First-principles data

Task: estimate the ωB97X-D3(BJ) result for the transition state of the gas-phase ligand exchange Pt(CH3)3Cp + Al(CH3)3 → Pt(CH3)4 + Al(CH3)2Cp (along the singlet reaction coordinate).
Answer: r(Al–C) for the bond being formed 2.41 Å and MBO(Al···C) for the bond being formed 0.31